With r²SCAN+rVV10, we obtain for a CaBa₂B₆O₁₂(0001) slab (R3̄, No. 148) a surface energy per unit area of 0.62 J/m^2.
With r²SCAN+rVV10, we obtain for the (001) surface of Rb2S3 (Cmc21) (remark: may be polar) a surface energy per unit area of 0.42 J/m^2.
Calculations on a CaGeN(210) slab (P4/nmm, No. 129) with DFT (r2SCAN) yield a surface energy per unit area of 0.72 J/m^2.
Calculations on the (111) surface of A15 Nb3Pt (Pm-3n) with DFT (r2SCAN) yield a surface energy per unit area of 2.57 J/m^2.
Calculations on a ZnY₂Si₃(110) slab (Imm2, No. 44) with DFT (r2SCAN) yield a surface energy per unit area of 1.18 J/m^2.
With DFT (r2SCAN), we obtain for a Fe₃MnSi₄(011̄2) slab (R3, No. 146) a surface energy per unit area of 1.91 J/m^2.
With DFT (r2SCAN), we obtain for the (131) surface of Mn2B3 (Cmcm) a surface energy per unit area of 1.89 J/m^2.
With DFT (r2SCAN), we obtain for a Bi₂Ba₃TeO₉(011̄4) slab (P3̄c1, No. 165) a surface energy per unit area of 0.70 J/m^2.
Calculations on the (112) surface of SrTeO4 (I41/a) with DFT (r2SCAN) yield a surface energy per unit area of 0.69 J/m^2.
Calculations on a RhTi₃C₂(101̄1) slab (P6₃/mmc, No. 194) with DFT (LDA) yield a surface energy per unit area of 2.61 J/m^2.
Calculations on the (2-11) surface of Mn5Ge (P-1) with DFT (r2SCAN) yield a surface energy per unit area of 1.47 J/m^2.
With r²SCAN+rVV10, we obtain for the (111) surface of SiI2Br (Pnma) a surface energy per unit area of 0.11 J/m^2.
With r²SCAN+rVV10, we obtain for a Li₂SO₄·H₂O(102̄) slab (P2₁, No. 4) a surface energy per unit area of 0.46 J/m^2.
With DFT (r2SCAN), we obtain for the (011) surface of CuCrZrSe4 (Imma) a surface energy per unit area of 0.56 J/m^2.
With DFT (r2SCAN), we obtain for the (001) surface of La2Co2O3Se2 (I4/mmm) (remark: may be polar) a surface energy per unit area of 1.55 J/m^2.
With DFT (r2SCAN), we obtain for a CoFe₃(101) slab (P4/mmm, No. 123) a surface energy per unit area of 2.82 J/m^2.